First-principles data

PET-MAD-S 1.6 (machine-learned potential) predicts that SbTaC2 [P3m1] (remark: without LO-TO splitting) has a top zone-centre optical mode of 695 cm-1.

GFN1-xTB (tight binding) gives rock-salt titanium mononitride (-0.75% equibiaxial strain in (001)) (remark: without LO-TO splitting) a top zone-centre optical mode of 305 cm-1.